Computed values

Crystal; Space group; System; experimental value; Method; E_vac − E_VBM [eV]
InSnSe3; -; 2D form; -; r2SCAN-L; 5.78
Ag2SiSe3(100); Cmc2_1; 6.0 Å film; -; r2SCAN meta-GGA; 5.63
InNbO3; R-3; 2D form, 4 layers; -; r2SCAN meta-GGA; 4.22
HgZnSeTe(100); Pmn2_1; 8.5 Å film; -; DFT-LDA; 5.30
AgInSe2(100); Pna2_1; 14.6 Å film; -; DFT (PBEsol); 5.57
Ti2Fe3Sb2(11-20); R3m; 10.4 Å film; -; DFT (PBEsol); 4.18
TiSnPtSe6; P312; sheet, 4 layers; -; HISS+SOC; 6.21
CaI2; -; Br substituting for I in a sheet, 1 in 24; -; HSE06 hybrid DFT; 7.47
BiAlO3; -; (100) surface slab, about 8 Å thick (on the ordered crystal's own axes), with Sc for the outermost Bi; -; HSEsol; 6.69
LaBS3(100); P2_1/m; 10.0 Å film; -; r2SCAN meta-GGA; 5.87
SrHOI; P63mc; (11-20) surface, 8.4 Å film; -; r2SCAN+D4; 6.01
CdS(11-20); R3m; 10.3 Å film; CdS (P63mc): ionisation energy = 7.21 eV; HSE06 hybrid DFT; 6.60
YInO3; Pnma; (100) surface, 8.7 Å film; -; r2SCAN+rVV10; 6.04
TiSiO4; -; (010) surface slab, about 9 Å thick (on the ordered crystal's own axes), with S for the outermost O; -; HSE06 hybrid DFT; 7.13
Bi2In2Sb2Te9; C2/m; 2D form, 2 layers; -; HSE12s; 5.34
PbSnSe2(100); P4/nmm; 4.4 Å film; -; rev-vdW-DF2; 4.75